Calculated properties

LiCd2GaTe4 (I-42m) | PBEsol | lowest zone-centre optic mode frequency (negative when imaginary): 39.17 1/cm
Ca3GeO (#74) | PBEsol | lowest zone-centre optic mode frequency (negative when imaginary): 11.19 1/cm
AcScTeO6 (P312), +1% uniaxial strain along [0001] | MACE-MPA-0+D3(BJ) (machine-learned potential) | lowest zone-centre optic mode frequency (negative when imaginary): 97.79 1/cm
MgYPd4 (F-43m) | PBEsol | lowest zone-centre optic mode frequency (negative when imaginary): 30.62 1/cm